In the lab, GaCuSe2 (I-42d) shows a hole mass of 1.2 m_e. chalcopyrite GaCuSe₂ (I4̄2d) was studied in r2SCAN+rVV10, without spin-orbit coupling, averaged at 300 K, over all directions, where its average hole effective mass equals 0.62 m0.
Within DFT-r2SCAN, Ga₂PtDy (Cmcm) is found to have a density of 11.34 g/cm^3, an E_compound − E_competing phases of -38 meV/atom and a D(E_F) of 0.35 per eV per atom.
Within r2SCAN+rVV10, the Cd₈AgSb₁₅(021) surface (C2) is found to have a specific surface energy of 0.4 J/m2.
Within DFT-r2SCAN, CaLaCuSi3 (Fmmm) is found to have a formation energy of -0.7 eV atom⁻¹.
the C14 Co₃Mo₂Si(112̄1) surface was studied in DFT-r2SCAN, where its specific surface energy equals 2.8 J/m2.
A neutral Y vacancy defect in IrY₂Ge₂ (C2/m) (Y-rich conditions) was studied in DFT-r2SCAN, where its defect formation energy equals 3.6 eV.
Substitutional Pb on the Ga site in cubic GaAs was studied in the study of a defect (r2SCAN, against HSE06's band edges), where its E_form (mid-gap Fermi level, growth conditions favoring the defect) equals 0.97 eV.
Within DFT-r2SCAN, the (114) surface of Mn2Fe3Ge (I41/amd) is found to have a work function φ of 4.1 eV.
Within DFT-HSE06, Zn₂HgMgSe₄ (I4̄2m) is found to have a calculated minimum direct energy gap of 1.93 eV.
monoclinic GaInO₃ (C2/m) was studied in the study of doping limits (r2SCAN+rVV10, against HSE06's band edges), where its p-type doping limit above the VBM equals 0.80 eV, its n-type doping limit (E_CBM − E_F) equals -1.68 eV and its doping limit (lesser of n-type and p-type) equals -1.68 eV.
the rock-salt ZrN(100) surface was studied in RPBE (remark: on (100), next to Zr), where its dissociative adsorption barrier of gas-phase H₂ (RPBE) equals 0.796 eV, its transition-state energy E_TS for dissociative adsorption of H₂ with the RPBE functional equals 0.80 eV and its RPBE dissociative adsorption energy of H₂ (adjacent fragments) equals 0.35 eV.
Within r2SCAN+rVV10, Mg₄Te₃Se (Pmn2₁) is found to have a density of 3.69 g/cm^3, an E_compound − E_competing phases of 11 meV/atom and an E_coh of 3.31 eV atom⁻¹.
Within DFT-r2SCAN, ZnV₉ (Cmmm) is found to have a formation energy of 0.0 eV atom⁻¹.
Within DFT-r2SCAN, the Fe₃VSi₂(001) surface (C2/m) is found to have a work function φ of 3.8 eV.
A neutral Ca vacancy in Ca2MgAg3 (P63/mmc) was studied in DFT-r2SCAN, where its net moment change per monovacancy (ΔM_vac) equals 0.00 μ_B.
Within DFT-r2SCAN, the Al₃Ca₃N₅(001) surface (P1̄) is found to have a semilocal ionization energy of 5.19 eV and an electron affinity χ from a semilocal functional of 2.00 eV.